{"compound": "kesterite-type copper zinc germanium sulfide", "method": "DFT-LDA", "E_f [eV atom⁻¹]": -0.5}